HoNiGe (space group Pnma), (101) surface, no spin by DFT (r2SCAN) -> surface energy γ 1.2 J m⁻²
Zr5S2 (space group C2/c), (30-1) surface by DFT (r2SCAN) -> surface energy γ 1.5 J m⁻²
Th₃B₂C₃ (011) (space group P2/m) by DFT (r2SCAN) -> surface energy γ 1.6 J m⁻²
Ga₅Ni₃Hf₂ (021) (space group Cmc2₁), nonmagnetic calculation by DFT (r2SCAN) -> surface energy γ 1.8 J m⁻²
Ti₃Zr (101̄0) (space group P6₃/mmc) by DFT (r2SCAN) -> surface energy γ 2.0 J m⁻²
corundum-type gallium(III) oxide (101̄7) by DFT (r2SCAN) -> surface energy γ 1.5 J m⁻²
NiCoTi₂ (110) (space group P4/mmm) by DFT (r2SCAN) -> surface energy γ 2.0 J m⁻²
Mg₅SeS₄ (101) (space group C2/m) by DFT (r2SCAN) -> surface energy γ 0.5 J m⁻²
TeBr (403̄) (space group C2/m) by r²SCAN+rVV10 -> surface energy γ 0.2 J m⁻²
orthorhombic MgGeN2 (space group Pna21), (120) surface by DFT (r2SCAN) -> surface energy γ 1.9 J m⁻²
2Ha-tantalum diselenide (0001) by r²SCAN+rVV10 -> surface energy γ 0.2 J m⁻²
HfFe4As2 (space group P42/mnm), (211) surface by DFT (r2SCAN) -> surface energy γ 1.1 J m⁻²